Simulation summary

## Nb4MoSi (Cmmm)
DFT-r2SCAN results
electronic DOS in a window of about ±0.4 eV centered on the Fermi energy: 0.705 states/eV per atom
highest Gamma-point phonon wavenumber of the calculated cell: 318.1 cm-1
energy relative to the composition-weighted average of Nb5Si and Mo5Si in their Cmmm forms: -9.982 meV/atom

## Rh1 Ru3 Sn8 (P422)
DFT-PBEsol results
electronic DOS in a window of about ±0.4 eV centered on the Fermi energy: 0.571 states/eV per atom
GH: 66.66 GPa
polycrystalline Young's modulus (Hill): 171.5 GPa
highest Gamma-point phonon wavenumber of the calculated cell: 236.0 cm-1
energy relative to the composition-weighted average of RuSn2 and RhSn2 in their I4/mcm forms: -3.220 meV/atom
Poisson's ratio (Voigt–Reuss–Hill average): 0.286

## Ag1 P1 S1 (Pnma), under 1.5 GPa pressure
WC results
electronic DOS in a window of about ±0.4 eV centered on the Fermi energy: 0.073 states/eV per atom

## Ir3 O8 W1 (Immm)
DFT-r2SCAN results
electronic DOS in a window of about ±0.4 eV centered on the Fermi energy: 0.349 states/eV per atom
degree of spin polarisation around EF: 24.05 %
highest Gamma-point phonon wavenumber of the calculated cell: 772.7 cm-1
largest local spin magnetic moment μ_spin: 0.358 μ_B

## Al6 Nb2 Ni3 Rh1 (I4mm), under 20 GPa pressure
DFT-r2SCAN results
electronic DOS in a window of about ±0.4 eV centered on the Fermi energy: 0.412 states/eV per atom

## Al1 Bi5 In4 (I-4)
DFT (LDA) results
electronic DOS in a window of about ±0.4 eV centered on the Fermi energy: 0.108 states/eV per atom

## Ba2 Pt3 (P-3m1)
DFT-PBEsol results
electronic DOS in a window of about ±0.4 eV centered on the Fermi energy: 0.715 states/eV per atom
GH: 15.18 GPa
polycrystalline Young's modulus (Hill): 39.32 GPa
C11: 133.3 GPa
C12: 42.94 GPa
C13: 2.61 GPa

## Nb1 Pt4 Ta3 (Fmm2)
DFT-r2SCAN results
electronic DOS in a window of about ±0.4 eV centered on the Fermi energy: 0.736 states/eV per atom
highest Gamma-point phonon wavenumber of the calculated cell: 223.2 cm-1
energy relative to the composition-weighted average of NbPt and TaPt in their Pmma forms: -2.421 meV/atom

## Cr3 Pd2 (Fmmm)
HISS results
electronic DOS in a window of about ±0.4 eV centered on the Fermi energy: 0.658 states/eV per atom

## C4 Ge1 Si4 Sn1 (Cm)
DFT (LDA) results
electronic DOS in a window of about ±0.4 eV centered on the Fermi energy: 0.088 states/eV per atom

## Ba8 P3 Sb1 (Amm2)
TM results
remark: doubtful
electronic DOS in a window of about ±0.4 eV centered on the Fermi energy: 0.600 states/eV per atom

## Ta2Rh2In (I4/mmm)
DFT-HSE06 results
electronic DOS in a window of about ±0.4 eV centered on the Fermi energy: 0.418 states/eV per atom

## Sb4Se3 (R-3m)
r2SCAN+D4 results
electronic DOS in a window of about ±0.4 eV centered on the Fermi energy: 0.095 states/eV per atom

## Ir1 O4 Pd1 (Cmmm)
DFT-r2SCAN results
electronic DOS in a window of about ±0.4 eV centered on the Fermi energy: 0.358 states/eV per atom
degree of spin polarisation around EF: 4.31 %
largest local spin magnetic moment μ_spin: 0.503 μ_B

## N3 Nb2 Ta1 (P63/mmc)
DFT (LDA) results
electronic DOS in a window of about ±0.4 eV centered on the Fermi energy: 0.209 states/eV per atom

## C1 Ge4 Si2 Sn1 (Pm)
DFT-HSE06 results
electronic DOS in a window of about ±0.4 eV centered on the Fermi energy: 0.145 states/eV per atom
energy relative to the composition-weighted average of Ge4Si3C and Ge4Sn3C in their Pm forms: 94.86 meV/atom